DFT results

crystal & case & theory & remark & segregation energy from a substitutional site in bulk Cu (negative if bound) [eV] \\
\hline
Sb at the Σ5 (210)[001] symmetric tilt grain boundary in fcc Cu & substituting on the most compressed Cu site, one solute atom per 0.86 nm² & r2SCAN & this method missed its lab check & 0.02 \\